crystal; symmetry; theory; result
BiScLa3Sb3; Amm2, No. 38; PET-OMat-S (machine-learned potential); bulk modulus 52 GPa
GaAlZn2Ag2Se6; P1, No. 1; DFT (PBEsol); volume 23.6 Å³/atom